DFT results

trigonal silver aluminum disulfide (AgAlS2) (P3m1), (11-20) plane strained biaxially by +1.5%, remaining dimensions unchanged / LDA / calculated bandgap: 1.63 eV; vs expt.: unstrained AgAlS2 (chalcopyrite, I-42d): band gap = 3.13 eV
Ti2S (P63/mmc), on the lattice of Hf2S / LAK / average DOS within approximately ±0.2 eV of the Fermi level: 0.939 states/eV per atom
monoclinic La2B2O4SeS (Cm) / r2SCAN+D3(BJ) / directional harmonic mean hole mass ⟨1/mh*⟩⁻¹: 0.543 mₑ
trigonal Mo2Ru3Ni (P3m1) / r2SCAN / calculated bandgap: 0.00 eV
cubic LiTl2AlF6 (Fm-3m) / SevenNet-l3i5 (machine-learned potential) / V/N: 14.2 Å3/atom
tetragonal AgCuIn2Se4 (I-4) / PBEsol / heat of formation: -0.39 eV atom⁻¹
monoclinic BaAgAuF6 (C2) / r2SCAN / heat of formation: -2.18 eV atom⁻¹
ZrAg5 (Cmmm) / EAM (force field) / arithmetic mean of the Voigt and Reuss shear moduli: 24.36 GPa / Young's modulus E in the Hill approximation: 67.49 GPa / νH: 0.385 / vL (polycrystal): 3.659 km s⁻¹ / S-wave velocity of the polycrystalline material: 1.581 km s⁻¹ / Debye temperature from elastic constants: 203.3 K
monoclinic TaAu5 (C2/m), under 6 GPa / r2SCAN / average DOS within approximately ±0.2 eV of the Fermi level: 0.410 states/eV per atom
rhombohedral ZnHgTi2O6 (R3) / CAM-B3LYP / calculated bandgap: 7.13 eV
trigonal Li2TeI6 (P-31m) / HSE06+D3 / lowest Γ-point phonon frequency excluding acoustic modes (imaginary reported as negative): 45.61 1/cm
cubic Sc4PSe3 (Pm-3m), +2% equibiaxial strain in (111) / r2SCAN (remark: doubtful) / average DOS within approximately ±0.2 eV of the Fermi level: 0.492 states/eV per atom
trigonal GaInAsSb (P3m1), -0.75% equibiaxial strain in (11-20) / PBEsol / lowest Γ-point phonon frequency excluding acoustic modes (imaginary reported as negative): 25.08 1/cm
orthorhombic vanadium disilicide (VSi2) (Fddd) / PBEsol+DMFT / calculated bandgap: 0.00 eV; vs expt.: VSi2 (P6222): band gap = 0 eV (a metal, no gap)
rhombohedral Pt3Ag5 (R-3m) / r2SCAN / heat of formation: -0.05 eV atom⁻¹
trigonal Al8P4As3Sb (P3m1), -2.25% strain applied along the [11-20] axis / SevenNet-0 (machine-learned potential) (remark: without LO-TO splitting) / highest Γ-point phonon frequency: 415 1/cm
RbMgInBr6 (P312) / PET-OMAD-S (machine-learned potential) / incompressibility: 15 GPa
diamond (carbon), -2.4% equibiaxial strain in (110) / PBEsol / lowest Γ-point phonon frequency excluding acoustic modes (imaginary reported as negative): 1329 1/cm / mean phonon thermal conductivity κph at a temperature of 300 K: 2877 W/m-K / average lattice thermal conductivity of the isotopically pure crystal at 300 K: 3860 W/m-K; vs expt.: unstrained C (diamond, Fd-3m): thermal conductivity = 2000 W/(m K)
tetragonal ZnLaScCd (I-4m2), keeping the MgLaScCd lattice / PET-OMat-S (machine-learned potential) (remark: without LO-TO splitting) / highest Γ-point phonon frequency: 121 1/cm
tetragonal CsNaOsO4 (I-4) / LDA (remark: doubtful: it includes the strain energy of another functional's geometry) / heat of formation: -1.50 eV atom⁻¹
Ge4SnC3 (P3m1) / LDA / average DOS within approximately ±0.2 eV of the Fermi level: 0.188 states/eV per atom
chalcopyrite Ga2AsP (I-42d) / MN12-SX / calculated bandgap: 1.92 eV; vs expt.: GaP0.5As0.5 (alloy, F-43m): band gap = 2.05 eV
InAgSn8 (C222) / r2SCAN / V/N: 27.0 Å3/atom
rhombohedral PtNi (R-3m), (11-20) plane strained biaxially by +1%, remaining dimensions unchanged / r2SCAN (remark: without LO-TO splitting) / highest Γ-point phonon frequency: 216 1/cm